Calculated properties

| formula | symmetry | case | method | remark | result |
|---|---|---|---|---|---|
| TiSi | Pnma | He interstitial defect (Heᵢ), most stable position, He coordination: 4 Ti + 2 Si | r²SCAN | - | He vibrational energy ħω (lowest of three modes, frozen host lattice) 44 meV; ħω_2 of He in the frozen host (ω_1 ≤ ω_2 ≤ ω_3) 57 meV; vibrational quantum hν of He in a rigid host (stiffest of three modes) 74 meV |
| galena (PbS) | Fm3̄m | F dopant on a S site (FS) | DD-RSH-CAM | a further charge may be stable; this method missed its lab check | maximum stable charge state, q_max 1 e; q_min (lowest stable charge state) 0.00 e |
| P diffusion along the Σ3(111)[11̄0] symmetric tilt GB in fcc Cu | - | - | r²SCAN | this method missed its lab check | relative energy of substitutional P, referenced to the most stable P state there 0.00 eV; energy of the P–vacancy complex on Cu sites above the most stable P configuration there 0.89 eV; ΔE_int for P (interstitial or interstitialcy, relative to the most stable P state there) 2.25 eV |
| 4H-SiC | P6₃mc | Ca dopant on a Si site (CaSi), 4H polytype, charge -1, spin 1/2, on the quasi-cubic site of Si, about Cs symmetry, nucleus: Si with 4 C at 1.86 to 1.90 Å, 1.86 Å from the atom with the most spin, mean of 3 alike | r2SCAN on HSE06 geometries | the isotropic part lacks core polarization | isotropic HFCC of ²⁹Si 25.7 MHz; A_dip(²⁹Si) (A∥ = A_iso + 2A_dip) 0.52 MHz |
| wurtzite AlN | - | Sc dopant on an Al site next to a vacant N site (ScAl–VN), charge +2, spin 1/2, about Cs symmetry, nucleus: Al with 4 N at 1.88 to 1.93 Å, 5.36 Å from the atom with the most spin, mean of 2 alike | HSE06 | - | ²⁷Al quadrupolar coupling constant 3.72 MHz; EFG asymmetry parameter η 0.71; local spin population from Voronoi analysis 0.004 electrons; net s-electron spin within the atom's projector augmented-wave sphere 0.001 electrons; integrated p spin density inside the atomic PAW sphere 0.001 electrons |
| clean AlSb(110) surface | - | reaction Sb(CH3)3(g) → Sb(CH3)2* + CH3* (dissociative adsorption; Sb(CH3)2 goes to the Sb atom and CH3 to the Al atom) at two bonded surface atoms (bare Al and bare Sb), surface supercell of 1.61 nm² | rev-vdW-DF2//r2SCAN+rVV10 | not checked against measurements | adsorption energy prior to reaction, negative for binding -1.01 eV; E_rxn (product vs. separated reactants) -1.49 eV |
| RhAl | Pm3̄m | Cr diffusing by the vacancy mechanism, replacing aluminum, with an aluminum-site vacancy as its partner | RPBE on r2SCAN geometries | not checked against measurements; activation energies built on it missed their lab check | 3D migration barrier 2.68 eV; maximum saddle-point energy of the dopant-moving jumps, with the lowest dopant–vacancy pair as zero 2.68 eV |
| SrTiO₃ (perovskite, 8 f.u. cell, 3 Nd in place of Sr, 3 Al in place of Ti) | - | space group P1, single quasi-random configuration, relaxed stress-free cell, referred to pseudocubic axes a ≤ b ≤ c | PBEsol on r2SCAN+rVV10 geometries | not checked against measurements | average BEC of Ti along a 6.53 e; mean Ti BEC along b 6.70 e; Born effective charge along c averaged over all Ti ions 5.96 e; average BEC of Al along a 3.28 e; mean Al BEC along b 3.24 e; Born effective charge along c averaged over all Al ions 3.89 e |
| the first transition state in the aqueous cleavage of the Si-N bond of Si(NH2)3-NHBH2 (a cluster model of SiBN) by water (helped by H3PO4) | - | 3 further explicit waters, etchant at 1 mol/L, associative path; at this point: Si-O forms | ωB97M-V/SMD//B3LYP-D4 | - | Wiberg index of the scissile Si–N bond to the leaving group 0.73; intrinsic atomic orbital (IAO) charge on the Si center 1.80 e; IAO partial charge of the leaving nitrogen atom -0.97 e; Wiberg index of the developing Si···O bond 0.03 |
| surface step TiF₄* + H* → TiF₃* + HF* on the Si/Ti-terminated (131) surface of C54 TiSi₂, indexed with a < b < c | - | - | rev-vdW-DF2 | this method missed its lab check; the saddle is only one stage's, and another may be higher; DFT didn't follow the whole path | activation barrier with respect to the separately adsorbed reactants 1.20 eV |
| amorphous Ga-Zn mixed oxide with a molar Ga-to-Zn ratio of 5:1 | - | O atom (bonded to 3 Ga; 3.45 Å from the defect) at an O vacancy holding one H (charge -1; as H on metal; the missing O was bonded to 2 Ga and 1 Zn; nearest metals Ga at 1.4 Å, Ga at 1.8 Å, Zn at 2.8 Å, Ga at 3.2 Å and Ga at 3.3 Å) | r²SCAN | not checked against measurements; a learned potential made the glass; metals trap two of the electrons; without the cell's charged background, about 0.2 eV higher per unit of positive charge; with the core hole its sign may differ | initial-state ΔBE(O 1s) vs. the O mean in the defect-free film -0.19 eV; initial-state contribution to the O 1s binding energy shift, referenced to the same atom with no defect present -0.07 eV |
| dissociation of adsorbed CH₃CH₂I into CH₃CHI* and H* on Ru(0001) bearing 1.3 hexafluoroacetylacetonate per nm² | - | 1.59 nm² cell, hfac: hexafluoroacetylacetonate | harmonic transition-state theory on rev-vdW-DF2 | this method missed its lab check on clean surfaces' barriers; any barrier to entering the layer is left out; only an estimate, as no saddle converged; further bonds break past the saddle | base-10 logarithm of the reaction probability per incident gas molecule at 300 °C, if not blocked by the layer 0.0 |
| OH⁻-induced splitting of the B–O bond in the borosilicate glass model B(OH)₂-OSi(OH)₃ under aqueous conditions | - | microsolvated by 6 extra waters, 1 mol/L etchant, associative route | LC-ωPBE-D3(BJ)/SMD//B3LYP-D4 | this method missed its lab check | relative Gibbs energy of the post-reaction complex (25 °C, separated reactants as zero) -16.2 kJ/mol |
| Al(Me-amd)I2 dissociation on Al-terminated NiAl(100) (Al(Me-amd)I2* → AlI₂* + Me-amd*) | - | Me-amd: N,N'-dimethylacetamidinate | harmonic transition-state theory on r2SCAN+rVV10//rev-vdW-DF2 | the same calculation in rev-vdW-DF2 missed its lab check on barriers; a bond is so stretched that an adsorbate may be little more than its pieces; the surface itself rearranges; only an estimate, as no saddle converged; further bonds break past the saddle | log10 of the forward rate constant in s⁻¹ at 200 °C 0.0; log10 of the forward rate constant in s⁻¹ at 300 °C 2.1; log10 of the forward rate constant in s⁻¹ at 400 °C 3.6 |
| SiCl₃OCH(CH₂N(CH₃)₂)(CH₃) on the Ni/Si-terminated (010) surface of NiSi (axes b < a < c) | - | - | rev-vdW-DF2 | this method missed its lab check; the surface itself rearranges | adsorption energy E_ads (negative = bound) -1.42 eV; formation energy (against CH4(g), NH3(g), H2O(g), SiH4(g), HCl(g) and H2(g)) -0.25 eV |
| monoclinic (P21/c) ZrO2 with uncompensated vacancies on 1.56% of the O sites | - | clamped to the polar phase's (001) plane at 0% biaxial strain, in its own lowest orientation, Zr32O63 cell | PBEsol | not checked against measurements | energy relative to the polar orthorhombic Pca2_1 film -42.0 meV per formula unit |
| Nb | Im3̄m | unsupported (111) film with a thickness of 1.82 nm, made, 19-atomic-layer-thick film | PBEsol on rescaled r2SCAN geometries | not checked against measurements | excess energy with respect to bulk at 0 K 0.321 eV/atom; excess energy normalized by the nominal surface area at 0 K 2.61 J/m2 |
| SiO2 on Si0.75Ge0.25(110) strained to Si | - | O atom (bonded to 1 H at 0.97 Å and 2 Si at 1.74 to 1.87 Å; bonded to the added H; 1.0 Å into the amorphous SiO2 from the interface) at interstitial H (charge +1; 1.2 Å into the amorphous SiO2 from the interface) in a stack | HSE06 ΔSCF | atoms' shifts narrowly missed their lab check; one small model of the interface | ΔE_B(O 1s) relative to the same atom in the defect-free system 3.41 eV |
| t-Hf₀.₅Zr₀.₅O₂ (101) slab in vacuum (P42/nmc, 6 cation layers) | - | indexed on a 3.6 × 3.6 × 5.2 Å cell, Hf and Zr in alternate planes, with 2 H2O taken up on each face, doped with 1 Ge for Hf per 45 Å² cell, dopants in the second cation layer at the face with the higher vacuum level before doping | r2SCAN on r2SCAN+rVV10 geometries | not checked against measurements; sensitive to the arrangement of H | ΔE_vac(doped) − ΔE_vac(undoped), both taken as the originally higher-E_vac face minus the originally lower one -0.05 eV |
| isolated N atom on unsupported monolayer WS₂ (1H phase) with one upper-surface S vacancy | - | - | r2SCAN+rVV10 | a lower path may be missing; the atom probably desorbs more easily than it passes | zero-point correction to the barrier to pass through the sheet from where it lands (from above) -0.03 eV |
| Ga7AlAs8 | F-43m | interstitial Si, an ordered alloy | r2SCAN with HSE06 band edges | a charge may not be stable; a lower state may be missing; the guest may have taken a host atom's site; spin-orbit coupling matters here, and is left out; an unsure finite-size correction | (+2/+4) thermodynamic transition level above the valence band edge 0.00 eV; (+2/+4) thermodynamic transition level below the conduction band edge 1.48 eV |
| product complex of the gas-phase reaction Hf(MeCp)2(CH3)2 + SiH(NH2)3 → HfH(MeCp)(CH3)2 + Si(NH2)3(cyclo[C(CH3)CHCHCHCH]) | - | singlet; second reactant: a molecular model of a hydride on nitride; surface modeled: silicon nitride | PW6B95-D3(BJ)//ωB97X-D3(BJ) | not checked against measurements | relative enthalpy at 298 K (vs. separated reactants) 99.4 kJ/mol |
| surface-hydroxylated anatase TiO₂(001) (4.7 OH_t/nm²) | - | Ti atom (in F2HOTi; bonded to 2 F and O, and to 2 O of the surface) of the adsorbed product of the step O-TiF3* + H2O → O-TiF2(OH)* + HF (earlier: TiF4 binds at O-H and loses F as HF), adsorbed at a surface density of 0.78 × 10¹⁴ per cm² | r2SCAN ΔSCF on r2SCAN+rVV10 geometries | its lab check passed, but had no case like this; the real surface's full reconstruction is left out; the product may have lower forms; less sure for a transition metal in a compound | initial-state term of ΔE_B(Ti 2p3/2) relative to the substrate line -0.47 eV |
| Re substituting for Mo next to O substituting for Se in free-standing single-layer 2H-MoSe₂ | - | - | dielectric-dependent range-separated hybrid r2SCAN | such values missed their lab check | (0/+1) thermodynamic transition level above the valence band edge 1.41 eV; (0/+1) thermodynamic transition level below the conduction band edge 1.02 eV; ε(+1/0) vs. vacuum -4.57 eV |
| diamond-cubic Ge | Fd-3m | S on Ge's site next to a vacancy of Ge, net spin 0 μB at charge 0 and 1 μB at charge -1 | HSE06 | the spin is unsure; depends on the cell's size; such barriers missed their lab check, and real ones can be far lower | Marcus electron-capture barrier, q = 0 0.61 eV |
| AlClI₂* → AlClI* + I* on Al/Cu-terminated θ-CuAl₂(101) | - | - | RPBE//rev-vdW-DF2 | - | barrier height from the adsorbed reactant to the transition state 0.02 eV; transition-state energy relative to the gas-phase reactant -0.90 eV |
| non-crystalline In–Ga–Zn oxide with [In]:[Ga]:[Zn] = 4:1:1 | - | O atom (of a hydroxyl; neighbours Ga at 1.92 Å (which has 5 O), In at 2.08 Å (5 O); H at 0.980 Å; 0.98 Å from the defect) at interstitial H (charge +1; as a hydroxyl; nearest metals Zn at 2.3 Å, Ga at 2.5 Å, In at 2.6 Å, In at 3.4 Å and In at 3.4 Å) | LAK on r2SCAN geometries | such values missed their lab check; a learned potential made the glass; includes a lasting rearrangement of the glass; the sign means little, as η is near 1 | NQCC C_Q for ¹⁷O -6.17 MHz; EFG asymmetry parameter η 0.75 |
| hydroxyl-terminated monoclinic HfO₂(1̄11) with 2.3 terminal and 2.3 bridged OH per nm² | - | band of the umbrella of CH3 bonded to C (2 modes per cell) at the reacting site after the step O-H* + AlEt3 → O-AlEt2* + C2H6, simulation cell of 1.3 nm² | PBEsol | not checked against measurements; the product may have lower forms; rough, from few k-points | integrated IR absorption intensity per cell, summed over both in-plane polarisations 2.0 km/mol |
| ordered Hf₀.₅Zr₀.₅O₂ | Pc | Al dopant on a Zr site next to an Y dopant on a Zr site (AlZr–YZr), polar orthorhombic phase, Hf and Zr in alternate (001) planes, charge -1, spin 1/2, about C1 symmetry, nucleus: O with 1 Al at 2.00 Å, 1 Zr at 2.06 Å and 1 Hf at 2.17 Å, 2.3 Å from the atom with the most spin | HSE06 | this charge is never the stable one | integrated p spin density inside the atomic PAW sphere 0.196 electrons |
| ordered In₀.₂₅Al₀.₇₅P | P4̄3m | Pt dopant on an In site (PtIn), ordered phase of the alloy | r2SCAN with HSE06 band edges | - | ZPL position for hole capture by a center of charge -1 1.42 eV; Franck-Condon shift d_FC for capture of a hole by a center of charge -1 0.23 eV; mean phonon energy ħω for hole capture at q = -1 33 meV; S (Huang–Rhys, lower bound) for h⁺ capture at q = -1 6.9; classical hole capture barrier from the configuration coordinate diagram (initial charge -1) 1.53 eV; full width at half maximum of the emission band at room temperature for hole capture at charge -1 0.27 eV |
| gaseous IrI | - | name: iridium monoiodide | binary-encounter-Bethe (BEB) theory on G0W0 levels//ωB97X-D3(BJ) | not checked against measurements | Maxwellian electron-impact ionization rate coefficient at T_e = 2 eV 1e-15 m³/s; Maxwellian electron-impact ionization rate coefficient at T_e = 3 eV 6.3e-15 m³/s; Maxwellian electron-impact ionization rate coefficient at T_e = 5 eV 3.1e-14 m³/s; Maxwellian electron-impact ionization rate coefficient at T_e = 10 eV 1.2e-13 m³/s |
| wurtzite GaN | - | B dopant on a Ga site next to a Mn dopant on a Ga site (BGa–MnGa), charge +2, spin 1, about Cs symmetry, nucleus: Mn with 4 N at 1.69 to 1.85 Å, part of the defect and with the most spin | HSE06 | transition-metal guests' couplings missed their lab check; the orbital term is left out, and may be large | isotropic ⁵⁵Mn HFC a_iso -76.9 MHz; ⁵⁵Mn dipolar HFC constant (A∥ − A_iso)/2 -30.8 MHz |